Pd on Hf's site in 1T-HfS2 [P-3m1] was studied in G0W0@r2SCAN + r2SCAN+rVV10 relaxation energies (remark: less sure for a partly filled d or f shell; a lower state may be missing; not converged with the cell's size; not checked against measurements), where its transition level above valence band (0/-1) equals 1.30 eV. The etch step (*Si)3CH + HCl(g) → (*Si)3CCl + H2(g) (HCl replacing H) on 4H-SiC(000-1), with one H on each top C atom (0.98 nm² cell) was studied in r2SCAN+rVV10 (remark: on the hexagonally stacked one of this polytype's two terraces), where its highest occupied level of the slab (after the step, with any gaseous product gone, relative to vacuum) equals -4.56 eV, its lowest unoccupied level of the slab (after the step, with any gaseous product gone, relative to vacuum) equals -1.70 eV and its change in the cell's outward dipole (after the step, with any gaseous product gone, from the surface before the step) equals -0.26 e Å. interstitial H near the interfaces of the HfO2/SiO2/Si(110) structure (0.1 Å into the Si from interface 1, the upper (110) face of Si against SiO2, bonded to 1 O at charge +1, bonded to 1 Si at charge -1) was studied in r2SCAN (remark: one site in one model; its rebonding leaves an atom further out short of a bond; its depth differs with its charge; the same calculation in HSE06 missed its lab check), where its effective correlation energy U (charge 0) equals -0.01 eV. Ga on Si's site next to Mg on Si's site in α-quartz SiO2 [P3221] (in its lowest form at each charge) was studied in HSE06 (remark: the pair may not be bound; depends on the cell's size; its two charges lie on unlike sites or axes; not checked against measurements), where its pressure coefficient of the transition level's height above the valence band (-1/-2) equals -71 meV/GPa and its pressure coefficient of the transition level's depth below the conduction band (-1/-2) equals 176 meV/GPa. polar orthorhombic (Pca21) ZrO2 with Gd on 12.5% of the cation sites and compensating vacancies on 3.12% of the O sites (clamped to the polar phase's (001) plane at 0% biaxial strain, in its own lowest orientation, one quasi-random Zr28Gd4O62 cell) was studied in PBEsol (remark: not checked against measurements), where its shortest edge of the pseudocubic cell equals 5.099 Å, its middle edge of the pseudocubic cell equals 5.153 Å and its longest edge of the pseudocubic cell equals 5.279 Å. the reaction HN(CH3)2* → N(CH3)2* + H* on Al-terminated γ-TiAl(110) precovered with 8.8 C per nm² (1.37 nm² cell) was studied in rev-vdW-DF2 (remark: this method missed its lab check on clean surfaces' barriers; the layer has a lower arrangement that the search missed; the surface itself rearranges; counts from the reactant's rearranged layer; may include a further rebuilding of the surface; the layer is metastable; any barrier to entering the layer is left out), where its energy of the transition state relative to the gas-phase reactant equals -1.24 eV. Within rev-vdW-DF2, the band of the skeletal bend at N bonded to two C and two Ru (mixed with the antisymmetric Ru-N stretch of N bonded to two C and two Ru; skeletal bend at Ru bonded to N and 9 Ru; the lower in wavenumber of 2 such; one mode per cell) at the reacting site after the step SiMe3* → SiMe2* + Me* (earlier: SiMe3(NMe2) dissociates at its bond to NMe2) on adsorbate-free Ru(0001) (1.0 nm² cell) (remark: such values missed their lab check in r2SCAN+rVV10; the product may have lower forms) is found to have a harmonic wavenumber of 399 cm-1. Within HISS, an osmium atom occupying a magnesium lattice site (Os(Mg)) in MgO (net spin 1 μB at charge +1 and 0 μB at charge 0) (remark: the carrier changes its orbital on the way; such barriers missed their lab check, and real ones can be far lower) is found to have a classical capture barrier from the configuration-coordinate curves (electron capture at charge +1) of 1.10 eV, a Marcus capture barrier (electron capture at charge +1) of 1.10 eV and a Marcus capture barrier (hole capture at charge 0) of 1.73 eV. the reaction TiCpCl3* → Ti(cyclo[CCHCHCHCH])Cl3* + H* on Si-terminated C54-TiSi2(111) precovered with 8.8 Si per nm² (1.36 nm² cell) was studied in harmonic transition-state theory on r2SCAN+rVV10//rev-vdW-DF2 (remark: the same calculation in rev-vdW-DF2 missed its lab check on clean surfaces' barriers; the barrier may be far too high, as the top wasn't joined to the reactant; no saddle, as the path falls straight to the products; may be too fast, as any rise to the separated fragments isn't counted), where its log10 of the forward rate constant in s⁻¹ (200 °C) equals 2.9, its log10 of the forward rate constant in s⁻¹ (300 °C) equals 4.5, its log10 of the forward rate constant in s⁻¹ (400 °C) equals 5.7 and its log10 of the reaction probability per collision from the gas (300 °C) equals -7.9. Within rev-vdW-DF2//r2SCAN+rVV10, the etch step *Y + *OH + HF(g) + HF(g) → *Y-F + HF(g) + H2O(g) (HF turning OH into H2O, with a second HF as the proton's relay) on hydroxylated bixbyite Y2O3(111), with 3.1 bridging OH per nm² (1.94 nm² cell) (remark: not checked against measurements) is found to have a reaction energy (from the separated reactants to the separated products) of -0.61 eV. Within HSE06, Ag on Zr's site in monoclinic ZrO2 [P21/c] (charge 0, spin 1/2, about C1 symmetry) (remark: a lower, rearranged state exists) is found to have a net spin on all the Ag atoms of 0.00 electrons, a net spin on all the O atoms of 1.03 electrons and a net spin on all the Zr atoms of -0.03 electrons. A Ga atom (bonded to 4 O at 1.83 to 1.87 Å) in amorphous Ga-Zn oxide (Ga:Zn = 1:1) (defect-free, quenched sample 8) was studied in r2SCAN with semicore states (remark: such values missed their lab check; a learned potential made the glass), where its quadrupole coupling C_Q of ⁷¹Ga equals 21.5 MHz. RhCl3 + GeH2 → Rh(GeH2Cl)Cl2 (insertion, gas phase) was studied in transition-state theory with Eckart tunneling on ωB97M-V//ωB97X-D3(BJ) (remark: this method missed its lab check on rates; in ωB97M-V at 300 °C it's limited by collisions, so only an upper bound; a ground state's spin is unsure; needs a change of spin, so may be far slower; overstated, as the saddle lies below the reactants; may be far slower at low pressure), where its log10 of the rate constant in cm³ molecule⁻¹ s⁻¹ (100 °C, singlet path, high-pressure limit) equals -9.5, its log10 of the rate constant in cm³ molecule⁻¹ s⁻¹ (200 °C, singlet path, high-pressure limit) equals -9.5, its log10 of the rate constant in cm³ molecule⁻¹ s⁻¹ (300 °C, singlet path, high-pressure limit) equals -9.4 and its log10 of the rate constant in cm³ molecule⁻¹ s⁻¹ (400 °C, singlet path, high-pressure limit) equals -9.4. Within r2SCAN ΔSCF on r2SCAN+rVV10 geometries, a C atom (in CH3; bonded to 3 H, and to C of the surface) of reacted AlMe2Cl (split into CH2AlCl (on C), CH3 (on C) and H (on C)) on bare (100) face of diamond, reconstructed 2×1 with symmetric dimers (coverage 0.99 per nm²) (remark: not checked against measurements; other products may be lower) is found to have a core-level C 1s binding-energy shift (relative to C bonded to 3 H and Al in gaseous AlMe2Cl) of 0.48 eV, an initial-state part of the C 1s shift (relative to C bonded to 3 H and Al in gaseous AlMe2Cl) of 1.93 eV and a final-state (screening) part of the C 1s shift (relative to C bonded to 3 H and Al in gaseous AlMe2Cl) of -1.45 eV. the dissociation of adsorbed HCHO into adsorbed CH2 and O on Mo(110) at an EtCp precoverage of 2.3 nm⁻² (1.75 nm² cell) was studied in harmonic transition-state theory on optB88-vdW//rev-vdW-DF2 (remark: the same calculation in rev-vdW-DF2 missed its lab check on clean surfaces' barriers; any barrier to entering the layer is left out), where its log10 of the reaction probability per collision from the gas (300 °C, if the layer doesn't block it) equals 0.0. Within RPBE, Ti on the Si site at the coincidence interface between tetragonal WSi2(110) and N-terminated TiN(111) (one solute atom per 0.71 nm², matched at 4:9 surface cells, rotated by 0.2°, TiN strained by 1.2% and 0.4%) (remark: the same calculation in r2SCAN missed its lab check; an idealized interface, with no sites tried inside the TiN; the fracture surfaces are metastable) is found to have a Rice-Wang change in the work of separation per solute atom (negative if embrittling) (solute on the TiN fracture surface) of -0.35 eV.